Simulation summary

Within rev-vdW-DF2, an isolated S adatom on the bare RuAl(110) surface is found to have a nearest-neighbor Ru distance at the lowest-energy site of 2.29 angstrom, an adatom z coordinate at its ground-state site, with the clean surface's topmost atom at z = 0 of 1.67 angstrom, a Bader charge at the most stable site of -0.75 e and a magnitude of the adatom's Hirshfeld magnetic moment (spin only) at the lowest-energy site of 0.00 Bohr magnetons.
Within ωB97M-V//ωB97X-D3(BJ), gaseous As(NH2)(OtBu) (name: amido(tert-butoxo)arsenic) (remark: not checked against measurements) is found to have an adiabatic electron affinity E_ea of 0.85 eV.